We ran r2SCAN on Hf2VPt [P4/mmm] and found that its unscreened plasma energy of the conduction electrons is 4.33 eV, its lowest principal unscreened plasma frequency is 3.64 eV, its lowest volume plasmon energy Ep is 13.48 eV, its solar absorptance at zero transmittance is 45 %, its luminous transmittance of a 10 nm thick film is 22 % and its width of the hyperbolic region is 0.00 eV.